[r2SCAN molecular dynamics] rearranged form of bare monoclinic HfO2(001), then modified (added HCl: 11.4 per nm²), recoil ejection of H2O from the surface, kick along the outward normal to the group H2O as a whole, which has 1 O-Hf bond to the surface and whose O lies 2.31 Å below the highest atom, 1.06 nm² cell at 0 K (remark: not checked against measurements; may be off, as the trajectory didn't conserve energy well; the threshold for a recoil of one of its atoms alone could be quite different): threshold recoil energy = 1.75 eV, recoil threshold energy normalised by the frozen-atom removal energy = 0.97